Computed values

(010)-oriented InSb₂Se surface in P1̄, d_slab = 7.0 Å by sX-LDA → calculated lowest direct band-gap energy E_dir 1.236 eV